Computed values

Within r2SCAN+U+rVV10, Tl3MoCl5 [Cmcm, no. 63] is found to have a net magnetic moment of 0.00 μB per atom.

Within DFT-r2SCAN, Co2NiGa2 [I4/mmm, no. 139] is found to have a net magnetic moment of 0.64 μB per atom.

ordered Ba0.5Sr0.5S [R-3m, no. 166] was studied in DFT-r2SCAN, where its net magnetic moment equals 0.00 μB per atom.

Within r2SCAN+rVV10, BeCN2 [P6_3mc, no. 186] is found to have a net magnetic moment of 0.00 μB per atom.

Within r2SCAN+rVV10, Li5Pd6In5 [R-3m, no. 166] is found to have a net magnetic moment of 0.00 μB per atom.

PbCdIn2Te4 [I222, no. 23] was studied in r2SCAN+rVV10, where its net magnetic moment equals 0.00 μB per atom.

ScTi2Cu2Si3 [Cmcm] was studied in DFT-PBE, where its net magnetic moment equals 0.00 μB per atom.

Within DFT-r2SCAN, YScAl3 [Pmmn, no. 59] is found to have a net magnetic moment of 0.00 μB per atom.